Formula	Symmetry	System	Method	Remark	Result
CdI2-type hafnium ditelluride	-	substitutional Na impurity at the Hf site, 1/9 substitution	r2SCAN+D3(BJ)	-	density of states within about 0.4 eV of the Fermi level 0.319 states/eV per atom
RhMnAsO	P4/nmm	-	r2SCAN+rVV10	-	density of states within about 0.4 eV of the Fermi level 0.226 states/eV per atom; largest spin moment on one atom 3.938 μB
MgCu2O3	Pmmn	As substituting for O (4-fold site), 1 in 24	HSE12	-	density of states within about 0.4 eV of the Fermi level 0.165 states/eV per atom
IrNb	P4/mmm	substitutional Ni impurity at the Nb site, 1/16 substitution	DFT (PBEsol)	-	density of states within about 0.4 eV of the Fermi level 0.792 states/eV per atom
AgPd3Hf2	P4mm	neutral Ag vacancy, 24-atom host supercell	r2SCAN meta-GGA	-	density of states within about 0.4 eV of the Fermi level 0.442 states/eV per atom
Ni12Gd2As7	P-6	substitutional Sc impurity at the Gd site (18-fold site), 1/4 substitution	DFT (PBEsol)	-	density of states within about 0.4 eV of the Fermi level 0.611 states/eV per atom; spin polarisation near the Fermi level -5.87 %; net spin moment of the cell 21.17 μB; largest spin moment on one atom 6.968 μB
TiWNiCu	P4mm	Zr substituting for Ti, 25% Zr	DFT-LDA	doubtful: the average over energy may be far from the value at the Fermi level itself, and can even change the other way	density of states within about 0.4 eV of the Fermi level 0.889 states/eV per atom
SnCu4Ag	F-43m	neutral Ag vacancy, 24-atom host supercell	MS-PBEl	-	density of states within about 0.4 eV of the Fermi level 0.395 states/eV per atom
Ni2PtMo	I4/mmm	neutral Pt vacancy, 32-atom host supercell	optB88-vdW	-	density of states within about 0.4 eV of the Fermi level 0.918 states/eV per atom
CrMoC2	P-3m1	neutral C antisite on the Cr site (site 2 of 2), 32-atom host supercell	HSE06 hybrid DFT	-	density of states within about 0.4 eV of the Fermi level 0.328 states/eV per atom
Fe3VTa2	R-3m	-	SOGGA	-	density of states within about 0.4 eV of the Fermi level 1.221 states/eV per atom; spin polarisation near the Fermi level -13.26 %; largest spin moment on one atom 1.315 μB
Ti2Sn	P63/mmc	-	LAK	-	density of states within about 0.4 eV of the Fermi level 0.772 states/eV per atom